Within SevenNet-l3i5 (machine-learned potential), CoFeB2 (Pmc2_1) is found to have a ΔH_f of -0.41 eV per atom.